First-principles data

r2SCAN+rVV10 gives the reaction H* + H* → H2(g) (recombinative desorption) at neighbouring atoms of two dimers in one row (Si-H and Ge-H) on Si(001) 2×1 surface without co-adsorbates (2.36 nm² supercell) (remark: not checked against measurements; the reference surface relaxed to a lower form) a reaction energy (to the separated products) of 1.52 eV, a reaction energy (to the adsorbed products, before desorption) of 1.46 eV and a desorption energy of the gaseous product of 0.06 eV.
r2SCAN+rVV10 gives Ag_3/NH-TiN(111) (full NH layer on the next N sites) (lowest-energy 3D or upright configuration) (remark: an idealized termination) a shortest Ag-Ag distance within the cluster of 2.62 Å, a shortest distance to a surface N atom of 2.23 Å, a net Bader charge on the cluster of 0.45 e, a net Hirshfeld spin moment on the cluster of 0.0 μB and an adhesion energy against the free cluster frozen in this shape (positive if bound) of 1.77 eV.
DLPNO-CCSD(T)/CBS//B3LYP-D4 plus ωB97M-V/SMD solvation predicts that the aqueous cleavage of the B-O bond of B(OH)F-OSi(OH)3 (a cluster model of borosilicate glass) by HF (3 further explicit waters, etchant at 1 mol/L, associative path) (remark: this method missed its lab check) has a Gibbs energy of the reactant complex relative to the separated reactants (25 °C) of 29.0 kJ/mol, a Gibbs energy of the first transition state relative to the separated reactants (B-F forms and H transfer, 25 °C) of 43.1 kJ/mol, a Gibbs energy of the first intermediate relative to the separated reactants (adduct, 25 °C) of -2.1 kJ/mol, a Gibbs energy of the second intermediate relative to the separated reactants (adduct, 25 °C) of 13.6 kJ/mol, a Gibbs energy of the third transition state relative to the separated reactants (B-O breaks, 25 °C) of 27.7 kJ/mol and a Gibbs energy of the product complex relative to the separated reactants (25 °C) of 10.1 kJ/mol.
optB88-vdW//rev-vdW-DF2 predicts that AlH₃Cl(a) → AlH₂Cl(a) + H(a) on the Cu(111) facet (remark: this method puts whole depositions too far uphill) has a reaction energy (each species adsorbed separately) of -0.04 eV.
r2SCAN gives C (Fd-3m) (under a constant hydrostatic pressure of 8 GPa, in tension along [111], other stresses relaxed, stress and strain counted from the hydrostatic state) a distance between the C-C neighbours that the load stretches most (at 12.5% tensile strain) of 1.774 Å, a distance between the C-C neighbours that the load stretches most (at 13.2% tensile strain) of 1.794 Å, a distance between the C-C neighbours that the load stretches most (at 13.8% tensile strain) of 1.809 Å, a distance between the C-C neighbours that the load stretches most (at 14.4% tensile strain) of 1.829 Å and a distance between the C-C neighbours that the load stretches most (at 15% tensile strain) of 1.856 Å.
PBEsol on r2SCAN+rVV10 geometries predicts that a free-standing (101) slab of polar orthorhombic (Pca21) HfO₂ with 8 cation layers (bulk P ∥ c, 1×2 cell, 3 × [OH⁻(ads) on the +P face, H⁺(ads) on the −P face] per 73 Å² cell) (remark: not checked against measurements; includes the effect of the field from its faces' net charge) has an excess energy per surface area (mean of both faces, relative to the crystal and free H2O at 0 K) of 1.121 J/m², an energy relative to the bulk monoclinic (P21/c) phase and free H2O at 0 K of 378.3 meV per cation and an energy change from the bare film (per pair of charges put on the faces, taking up H2O, negative if favorable) of -2.571 eV.
HSE06 on r2SCAN geometries gives an O atom (bonded to 4 Ga; 3.96 Å from the defect) at an O vacancy holding one H (charge +1; as H on metal; the missing O was bonded to 2 Ga and 1 Zn; nearest metals Ga at 1.9 Å, Ga at 2.0 Å, Ga at 3.2 Å, Ga at 3.3 Å and Zn at 3.5 Å) in amorphous Ga-Zn oxide (Ga:Zn = 5:1) (remark: such values missed their lab check; a learned potential made the glass) a quadrupole coupling C_Q of ¹⁷O of -2.80 MHz.
B2GP-PLYP-D3(BJ)//ωB97X-D3(BJ) predicts that the reaction AlCl₂(SH)(g) → AlCl₂(g) + SH(g) (remark: not checked against measurements) has a bond dissociation energy at 0 K of 3.93 eV.
PW6B95-D3(BJ)//ωB97X-D3(BJ) predicts that the gas-phase reaction HF + Si(OH)3(Si(OH)3) → SiH(OH)3 + SiF(OH)3 (second reactant: a molecular model of an oxygen vacancy, which is an Si-Si bond; surface modeled: silica) (remark: not checked against measurements) has a reaction enthalpy at 298 K of -173.1 kJ/mol.
r2SCAN+rVV10 gives the reaction Ru(cymene)(chd) → Ru(cymene)* + chd* (with further changes of bonds; Ru(cymene)(chd) = (1,3-cyclohexadiene)(p-cymene)ruthenium) on clean C54-TiSi₂(001) (surface cell area 1.57 nm²) (remark: the slab has a lower form) a Bader charge of the reacting Ti atom at the transition state of 1.30 e, a Bader charge of the reacting Si atom at the transition state of 0.01 e and a Bader charge of the reacting Ru atom at the transition state of -0.84 e.
PBE0-D3(BJ)//ωB97X-D3(BJ) predicts that the gas-phase dissociative electron attachment e⁻ + ZrCl3(OSiH3) → ZrCl3 + SiH3O⁻ (remark: not checked against measurements) has a thermochemical threshold energy at 0 K of 2.49 eV.
r2SCAN-D4//ωB97X-D3(BJ) predicts that the gas-phase dissociation PbOF → PbO + F (remark: not checked against measurements) has a bond dissociation energy at 0 K of 2.98 eV.
r2SCAN gives Bᵢ in Mo (Im-3m) (preferred site, B with 6 Mo nearest neighbors, B₂H₆ as B source and H₂ as by-product) (remark: this method missed its lab check on heats of solution) a solution energy (without zero-point energy) of 1.84 eV and a solution energy (with zero-point energy) of 1.52 eV.
r2SCAN+rVV10 gives HF on the InP(100) 2×2 reconstruction, P-dimer terminated, one H per dimer (undissociated, 0.72 molecules/nm²) a net Bader charge on the adsorbate of -0.07 e and a vacuum level shift on adsorption of 0.02 eV.
PBEsol on HSE06 geometries predicts that Nᵢ–Oᵢ in 4H-SiC (4H phase, +2 charge state, spin-1/2 state, near-Cs symmetry) has a net spin on all the C atoms of 0.51 electrons, a net spin on all the N atoms of 0.26 electrons, a net spin on all the O atoms of 0.02 electrons and a net spin on all the Si atoms of 0.22 electrons.
transition-state theory on rev-vdW-DF2//r2SCAN+rVV10 predicts that Mo(CO)6 adsorbed on a full inhibitor layer of isopropanol (bound by iPrOH + OH* → C3H7O* + H2O; 3.6 per nm²) on amorphous Al₂O₃ with 7.2 OH/nm² (1.11 nm² slab cell, gas phase at 10 Pa) (remark: not checked against measurements; one patch of a glass that a learned potential made; the slab has a lower form; with estimated vibrations) has a log10 of the equilibrium fractional coverage by the intact molecule, ignoring reactions (250 °C) of -10.2.
transition-state theory on ωB97M-V//PBE0-D3(BJ) gives the gas-phase reaction Sn(NEtMe)4 + HF → SnF(NEtMe)3 + HNEtMe (remark: not checked against measurements; the reactants first form a complex; the barrier from the reactants' complex may be much higher) a log10 of the rate per molecule in s⁻¹ under 100 Pa of the co-reactant (300 °C) of 6.3 and a log10 of the rate per molecule in s⁻¹ under 100 Pa of the co-reactant (400 °C) of 5.6.
r2SCAN predicts that the recoil ejection of SiF from the surface of initially bare Si(100), with buckled dimers (p(2×2)), then modified (added HF: 0.8 per nm²) (kick along the outward normal to the group SiF as a whole, which has 3 Si-Si bonds to the surface and whose Si lies 1.49 Å below the highest atom, 1.18 nm² cell at 0 K) (remark: Bader's method divides the host's own bonds unreliably) has a Bader charge of the kicked Si (before the kick) of 0.84 e and a mean Bader charge of the Si bonded to it (before the kick) of 0.17 e.
r2SCAN + Boltzmann transport with a constant relaxation time predicts that Ca1 Mo6 S8 (R-3) (structure optimized with r2SCAN) (remark: this method missed its lab check on Hall coefficients for a constant mean free path) has an ordinary weak-field Hall coefficient at 295 K (negative if electron-like) (field along a) of 6.27 ×10⁻¹⁰ m³/C, an ordinary weak-field Hall coefficient at 295 K (negative if electron-like) (field along c) of 8.07 ×10⁻¹⁰ m³/C and an ordinary weak-field Hall coefficient at 295 K (negative if electron-like) (averaged over directions) of 6.87 ×10⁻¹⁰ m³/C.
HSE06 ΔSCF on r2SCAN geometries gives As_Ga–O_As in zinc-blende GaAs (charge +1, atom: Ga with 1 O at 2.00 Å and 3 As at 2.44 to 2.51 Å, 2.0 Å from the defect) (remark: such values missed their lab check, which had only other elements; one k-point can split like atoms by about 0.3 eV) a core-level Ga 2p binding-energy shift (relative to the perfect crystal) of 0.60 eV.
HSE06 ΔSCF on r2SCAN+rVV10 geometries gives an N atom (in F5H5HfN3W; bonded to 2 H and Hf) of the adsorbed product of the step Hf-N-H* + WF6 → Hf-N-WF5* + HF (earlier: HfCl4 binds at N-H and loses Cl as HCl, then NH3 replaces the grafted group's Cl with NH2, releasing HCl (three times)) on (0001)-oriented β-Si₃N₄ with surface concentrations of 6.0 × 10¹⁴ NH₂/cm² and 6.0 × 10¹⁴ NH/cm² (adsorption density 0.67 nm⁻²) (remark: its lab check passed, but had no case like this; the product may have lower forms) a core-level N 1s binding energy (from the vacuum level of the adsorbate-free surface, calibrated to one measured line) of 401.06 eV and a core-level N 1s binding-energy shift (relative to the substrate's own line) of 0.63 eV.
HSE06-D3(BJ)//r2SCAN+rVV10 gives the reaction Y* + F* + Al(CH3)3(g) → Y(CH3)* + AlF(CH3)2(g) at a top Y atom (originally bonded to 8 F) on YF3(010) (1.66 nm² cell) (remark: not checked against measurements) a reaction energy of the ligand's uptake of 0.77 eV.
ωB97M-V//ωB97X-D3(BJ) predicts that the gas-phase dissociation W(NtBu)(NMe2)⁻ → W(NMe2)⁻ + NtBu (remark: not checked against measurements; a ground state's spin is unsure) has a dissociation energy at 0 K of 5.90 eV.
harmonic transition-state theory on r2SCAN+rVV10//rev-vdW-DF2 gives the reaction AlH(CH3)2* → AlH(CH3)* + CH3* on Al/Ni-terminated NiAl(110) precovered with 8.5 CO per nm² (supercell area of 0.94 nm²) (remark: the same calculation in rev-vdW-DF2 missed its lab check on clean surfaces' barriers; any barrier to entering the layer is left out) a log10 of the reaction probability per collision from the gas (300 °C, if the layer doesn't block it) of -2.9.
ωB97M-V//ωB97X-D3(BJ) predicts that gaseous SnH2(PMe3) (name: dihydrido(trimethylphosphine)tin) has a Sn 5p share of the orbital emptied by vertical ionization of 56 %, a Sn 5s share of the orbital emptied by vertical ionization of 24 %, a H 1s share of the orbital emptied by vertical ionization of 14 % and a root-mean-square radius of the orbital emptied by vertical ionization of 1.9 Å.
r2SCAN + T-matrix and Boltzmann transport gives Au_Zn in Ga1 In1 O4 Zn1 (R3m) (ordered approximant, +1 charged defect, excl. free-carrier scattering, directional avg.) (remark: this method missed its lab check on dopants that give free carriers; the defect's scattering is probably a little low; the real, disordered material conducts heat much less well) a threshold defect concentration (lowering the lattice thermal conductivity at 300 K by 10%) of 1.7e+19 cm⁻³ and a threshold defect concentration (lowering the lattice thermal conductivity at 300 K by 50%) of 3.9e+20 cm⁻³.
r2SCAN gives an O atom (bonded to 1 In, 1 Ga and 2 Zn; 2.97 Å from the defect) at interstitial H (charge -1; as H on metal; nearest metals In at 1.8 Å, Zn at 2.0 Å, In at 2.8 Å, Ga at 2.9 Å and Zn at 3.2 Å) in amorphous In-Ga-Zn-O (In:Ga:Zn = 1:3:2) (remark: such values missed their lab check; a learned potential made the glass; usually not the lowest form at this charge) a quadrupole coupling C_Q of ¹⁷O of 3.06 MHz and a field-gradient asymmetry η of 0.58.
a collision-limit estimate on ωB97M(2)//PBE0-D3(BJ) with Lindemann falloff gives the gas-phase reaction Mo(PhMe)2 → Mo(PhMe) + PhMe (remark: not checked against measurements) a log10 of an upper bound on the rate constant in s⁻¹ (300 °C, in 100 Pa of N2) of -14.6.
r2SCAN-D4/SMD//B3LYP-D4 gives the aqueous Si(CH₂SiH₃)F₂-CH₂SiH₃ + H2O reaction (Si–C cleavage, cluster model of SiC or SiCO) (extra explicit H2O: 3, medium: pure water, mechanism: direct with no adduct) (remark: this method missed its lab check) a Gibbs energy of the reactant complex relative to the separated reactants (25 °C) of 23.9 kJ/mol, a Gibbs energy of the transition state relative to the separated reactants (Si-O forms, Si-C breaks and 4 H transfers, 25 °C) of 152.3 kJ/mol and a Gibbs energy of the product complex relative to the separated reactants (25 °C) of -71.9 kJ/mol.
LDA predicts that polar orthorhombic (Pca21) Hf0.5Zr0.5O2 with Y on 6.25% of the cation sites and Ta on 6.25% of the cation sites ((001) film at 0% biaxial strain, one quasi-random Hf14Zr14Y2Ta2O64 cell) (remark: not checked against measurements) has a mean static permittivity (at fixed strain) of 23.3, a static permittivity normal to the film (at fixed strain) of 23.5, a mean optical permittivity of 5.34, a static permittivity along the long axis a (at fixed strain) of 20.6, a static permittivity along b (at fixed strain) of 25.7 and a static permittivity along the polar axis c (at fixed strain) of 23.5.
r2SCAN on PBEsol geometries gives Al randomly substituted for Zr in Al3 Zr1 (I4/mmm) (D0_23 structure, 5.8 defects per 100 lattice sites, i.e. 23% of the Zr sublattice) a rough share of the projected density of states at the Fermi level (on Zr) of 62 % and a rough share of the projected density of states at the Fermi level (on Al) of 38 %.
r2SCAN+rVV10 gives wurtzite AlN with Er on 4.17% of the cation sites (stress-free, one quasi-random Al46Er2N48 cell) (remark: this method missed its lab check) an optical permittivity perpendicular to c of 4.32 and an optical permittivity along c of 4.50.